{"compound": "Ge2N4Sn", "space_group": "Imma, #74", "system": "+1.5% biaxial strain in the (001) plane", "method": "DFT (PBE)", "lattice constant a [Å]": 6.163, "lattice constant b [Å]": 6.208, "lattice constant c [Å]": 8.488, "density [g/cm³]": 6.545, "mean distance to the nearest neighbour [Å]": 1.991, "shortest distance from Sn to its first shell of neighbours [Å]": 2.150}